First-principles data

compound & symmetry & functional & result \\
\hline
monoclinic AuGe(PO$_{4}$)$_{2}$ & C2/m & r²SCAN shifted to the HSE06 gap & refractive index at 589 nm (at 4° from a) 1.93; refractive index at 589 nm (along b) 2.19; refractive index at 589 nm (nearly perpendicular to the ab plane) 2.32 \\
rhombohedral Rb$_{3}$CeTb$_{3}$Se$_{8}$ & R$\bar{3}$m & r²SCAN+rVV10 shifted to the HSE06 gap & refractive index at 589 nm (across c) 2.64; refractive index at 589 nm (along c) 2.26 \\
trigonal Mg$_{2}$In$_{2}$S$_{5}$ & P$\bar{3}$m1 & r²SCAN+rVV10 shifted to the HSE06 gap & refractive index at 589 nm (across c) 2.40; refractive index at 589 nm (along c) 2.62 \\
orthorhombic CaPb$_{3}$S$_{4}$ & Cmmm & r²SCAN+rVV10 shifted to the HSE06 gap & refractive index at 589 nm (along a) 3.78; refractive index at 589 nm (along b) 3.66; refractive index at 589 nm (along c) 3.75 \\
AuRhF6 & C2/m & r²SCAN+rVV10 shifted to the HSE06 gap & refractive index at 589 nm (at 45° from a) 0.15; refractive index at 589 nm (at 39° from c) 0.43; refractive index at 589 nm (along b) 1.91 \\
KMo(BO3)2 & R-3 & r²SCAN+U shifted to the HSE06 gap & refractive index at 589 nm (across c) 2.51; refractive index at 589 nm (along c) 1.92 \\
Pr2W2O9 & P21/c & r²SCAN shifted to the HSE06 gap & refractive index at 589 nm (at 45° from c) 2.15; refractive index at 589 nm (along b) 2.20; refractive index at 589 nm (at 28° from a) 2.28 \\
BiMg2SbO6 & R3 & r²SCAN shifted to the HSE06 gap & refractive index at 589 nm (across c) 2.14; refractive index at 589 nm (along c) 2.12 \\
Rb2CaHf3O8 & R3m & r²SCAN shifted to the HSE06 gap & refractive index at 589 nm (across c) 1.84; refractive index at 589 nm (along c) 1.71 \\
K3Sb7O9S3 & P63 & r²SCAN shifted to the HSE06 gap & refractive index at 589 nm (across c) 2.39; refractive index at 589 nm (along c) 2.35 \\
LaBiOS2 & P4/nmm & r²SCAN shifted to the HSE06 gap + spin-orbit coupling & refractive index at 589 nm (across c) 4.09; refractive index at 589 nm (along c) 3.15 \\
CeLaRb$_2$S$_4$ & P2/m & r²SCAN+rVV10 shifted to the HSE06 gap & refractive index at 589 nm (perpendicular to the ab plane) 1.97; refractive index at 589 nm (along b) 2.07; refractive index at 589 nm (along a) 2.07 \\